First-principles data

(0001)-oriented hexagonal Sc-Ti-In compound ScTi3In3 surface [P6_3/m], 9.4 Å film; r2SCAN; work function: 4.15 eV
cubic manganese germanide (Mn3Ge) [Pm-3m], (311) slab, 5.4 Å film; HSE06 (remark: doubtful); work function: 3.94 eV
SrPt2Ge [P63/mmc], (11-20) surface, 10.8 Å film; r²SCAN+D3(BJ)-ATM; work function: 3.82 eV
(110)-oriented cubic Rh-Ni-Cu-Zn compound RhNiCuZn surface [F-43m], 8.2 Å film; PBEsol; work function: 4.92 eV
(101)-oriented tetragonal Ta-W-Pd compound Ta5W4Pd surface [P4/mmm], 12.7 Å film; r2SCAN; work function: 3.95 eV
InSb2Te4, neutral In vacancy in a sheet, 28-atom cell; PBEsol; work function: 4.56 eV
(001)-oriented monoclinic Pd-Zn-Al compound Pd2Zn3Al2 surface [C2/m], 12.6 Å film; HSE06; work function: 4.29 eV
Ba3Ga2 [C2/c], (110) surface, 12.3 Å film; rev-vdW-DF2; work function: 2.36 eV